Simulation summary

We ran HISS on substitutional O on the N site near the interface of Al$_2$O$_3$ on GaN(0001) (6.2 Å into the GaN from interface 2, the N face, (000-1), of GaN against Al2O3) (remark: one site in one model; shallow levels aren't counted) and found that its q (E$_{VBM}$ ≤ E$_F$ ≤ E$_{CBM}$, GaN) is 1 e.